compound	symmetry	functional	result
Ca4Ta2O9	Pbcn	DFT (r2SCAN)	mean Ca Bader volume 11.9 Å^3; mean Ta Bader volume 9.5 Å^3; mean O Bader volume 15.2 Å^3
Cu₃SbSe₄	I-42m, tetragonal	DFT (r2SCAN)	mean Cu Bader volume 15.1 Å^3; mean Sb Bader volume 24.5 Å^3; mean Se Bader volume 27.8 Å^3
CaCu3O(PO4)3	P21/m	DFT (r2SCAN)	mean Ca Bader volume 12.2 Å^3; mean Cu Bader volume 8.2 Å^3; mean P Bader volume 2.8 Å^3; mean O Bader volume 14.1 Å^3
CsPN₂	C2/c, monoclinic	DFT (r2SCAN)	mean Cs Bader volume 36.1 Å^3; mean P Bader volume 3.9 Å^3; mean N Bader volume 19.6 Å^3
BiAuAg₁₄	Amm2, orthorhombic	DFT (r2SCAN)	mean Ag Bader volume 17.7 Å^3; mean Au Bader volume 20.8 Å^3; mean Bi Bader volume 21.8 Å^3
ZnIr₄Ti₃	Pmma, orthorhombic	DFT (r2SCAN)	mean Ti Bader volume 8.7 Å^3; mean Ir Bader volume 20.0 Å^3; mean Zn Bader volume 10.5 Å^3
RuCdRbBr₆	C2, monoclinic	r2SCAN+rVV10	mean Rb Bader volume 28.8 Å^3; mean Cd Bader volume 17.5 Å^3; mean Ru Bader volume 14.8 Å^3; mean Br Bader volume 36.6 Å^3
ZnPt₂Pa	R-3m, rhombohedral	DFT (r2SCAN)	mean Pa Bader volume 19.1 Å^3; mean Pt Bader volume 21.9 Å^3; mean Zn Bader volume 12.1 Å^3
Sn₃ZnLa₄	Pmm2, orthorhombic	DFT (r2SCAN)	mean La Bader volume 27.4 Å^3; mean Zn Bader volume 29.4 Å^3; mean Sn Bader volume 37.6 Å^3
Ti₄CaSr₃O₁₂	C2, monoclinic	DFT (r2SCAN)	mean Sr Bader volume 15.2 Å^3; mean Ca Bader volume 12.0 Å^3; mean Ti Bader volume 6.7 Å^3; mean O Bader volume 12.6 Å^3
Sc3RuSi3	C2/m	DFT (r2SCAN)	mean Sc Bader volume 11.6 Å^3; mean Ru Bader volume 21.6 Å^3; mean Si Bader volume 21.8 Å^3
ZrHf₂C₂	R-3m, rhombohedral	DFT (r2SCAN)	mean Hf Bader volume 17.8 Å^3; mean Zr Bader volume 11.7 Å^3; mean C Bader volume 14.4 Å^3
SbTeAt	P3m1, trigonal	r2SCAN+rVV10	mean Sb Bader volume 26.0 Å^3; mean Te Bader volume 40.7 Å^3; mean At Bader volume 45.5 Å^3
BiRu2O6	P-31m	DFT (r2SCAN)	mean Bi Bader volume 17.6 Å^3; mean Ru Bader volume 10.4 Å^3; mean O Bader volume 12.8 Å^3
InLa₂SrN	P4/mmm, tetragonal	r2SCAN+rVV10	mean Sr Bader volume 19.8 Å^3; mean La Bader volume 25.8 Å^3; mean In Bader volume 48.7 Å^3; mean N Bader volume 16.7 Å^3
ZnCuCaSi₂	I-4m2, tetragonal	DFT (r2SCAN)	mean Ca Bader volume 13.2 Å^3; mean Cu Bader volume 15.3 Å^3; mean Zn Bader volume 14.9 Å^3; mean Si Bader volume 20.3 Å^3